dimer-reconstructed Si(100)-(2×1) surface with each dimer atom capped by one F, etch step (*Ge)SiF3 + F2(g) → *GeF + SiF4(g) (F2 breaking the last Si-Ge back bond; once the site has reacted with 2 F2; Ge in place of three of the site's Si neighbours), simulation cell with a 1.18 nm² cross-section parallel to the surface by rev-vdW-DF2//r2SCAN+rVV10 (remark: not checked against measurements) → binding energy of the reactant on the surface before reaction (negative if bound) -0.08 eV, net reaction energy including product desorption, relative to the separated reactants -6.60 eV